First-principles data

r²SCAN+rVV10 predicts that a full inhibitor layer of iodoethane (bound by EtI → C2H5* + I*) on bare TiN(100) slab (1.78 nm² slab cell, inhibitor loading 1.7 molecules/nm²) (remark: its electronic state is in doubt) has a mean d_C-Ti at the adsorbate-surface interface of 2.13 Å, a mean fragment charge (Bader) for the largest adsorbed piece of a molecule of -0.46 e and a change in the surface-normal dipole moment per cell compared with the uninhibited surface, positive if its positive end is on the vacuum side of -2.04 e Å. ωB97M-V//r²SCAN+rVV10 gives tetrakis(dimethylamido)hafnium adsorbed on a full inhibitor layer of 1-hexyne (bound by BuCCH + OH* → C6H9* + H2O; 5.0 per nm²), less one molecule per cell, on a-HfO<sub>2</sub> with a surface OH coverage of 6.7 per nm² (A = 1.19 nm² per cell) (remark: not checked against measurements; one patch of a glass that a learned potential made) a non-dissociative adsorption energy (negative if bound) of -1.00 eV.